Simulation summary

We ran PBEsol ΔSCF on r2SCAN+rVV10 geometries on a surface Ta atom (bonded to 5 N, and to Cl of the adsorbate; 0.7 Å below the adsorbate-free surface's top heavy atom; one of 2 alike) beside intact adsorbed TaCl5 on bare cubic TaN(100), distorted (coverage 0.65 per nm²) (remark: its lab check passed, but had no case like this; the thin slab distorts; the surface is metastable, as it has a lower form; the slab is probably too thin, so it may be 0.4 eV off) and found that its EB(Ta 4f7/2) − EB(substrate Ta 4f7/2) is 0.02 eV.